First-principles data

MACE-MPA-0 (machine-learned potential) predicts that MgCd3Te4 in P3m1, trigonal has an average volume per atom of 36.3 Å3/atom.
r²SCAN gives NiSe2 in Pa-3, cubic ((111) plane strained biaxially by +3%) a density of states N(E) averaged over approximately EF ± 0.4 eV of 0.631 states/eV per atom.
GGA-PBEsol gives Sr2Pb2ZrSnTi2O12 in I4mm (-3% biaxial strain in the (110) plane, other dimensions held) a total energy per atom referenced to zero strain of 29.52 meV per atom and an average in-plane normal stress (+ tensile, − compressive) of -12.89 GPa.
PET-OMat-S (machine-learned potential) gives Y2BiAlO6 in Fm-3m, cubic a lowest zone-center optical phonon frequency (negative if imaginary) of -325.1 cm^-1.
GW (G0W0 from PBEsol) predicts that Tl3AsSe2S in Cm, monoclinic has a theoretical Eg of 0.77 eV.
PBEsol+SOC gives Au2AgInSn4 in Pmn2_1, orthorhombic (pressurized to 0.5 GPa) a density of states N(E) averaged over approximately EF ± 0.4 eV of 0.430 states/eV per atom.
PET-OMat-S (machine-learned potential) predicts that a sheet of TaMoS2Se2 has a ΔEf of -0.86 eV/atom.
DFT-LDA predicts that CdSnS2 in R3m, rhombohedral (+0.75% [1-100] uniaxial strain) (remark: doubtful) has a conduction-band effective mass of 0.34 m_e.
GGA-PBE predicts that Zr2GeSiO8 in I-4, tetragonal ((100) plane strained biaxially by -1%) has an average volume per atom of 10.3 Å3/atom.
When unstrained Sr2MgWO6 (I4/m) is measured, the optical gap is 3.6 eV (onset of absorption, approximate). GGA-PBE gives double perovskite Sr2MgWO6 in I4/m, tetragonal (+1.6% [001] uniaxial strain) a theoretical Eg of 3.13 eV.
MACE-MPA-0 (machine-learned potential) gives CoAu2CdZn4 in R-3m, rhombohedral a lowest zone-center optical phonon frequency (negative if imaginary) of 39.93 cm^-1.
GGA-PBE predicts that GeSi9 in R3m, rhombohedral (under biaxial strain of -2.25% in the (0001) plane, other dimensions fixed) has a total energy per atom referenced to zero strain of 15.18 meV per atom and an average in-plane normal stress (+ tensile, − compressive) of -5.471 GPa.